{"formula": "Se", "sg": "C2/m", "case": "at 1 GPa", "xc": "LDA", "remark": "doubtful", "electronic density of states near the Fermi level (within about 0.2 eV) [states/eV per atom]": 0.151}
{"formula": "MnCo3PbGa3", "sg": "R3", "xc": "PW91", "remark": "doubtful", "electronic density of states near the Fermi level (within about 0.2 eV) [states/eV per atom]": 0.434, "near-EF spin polarization [%]": -14.07}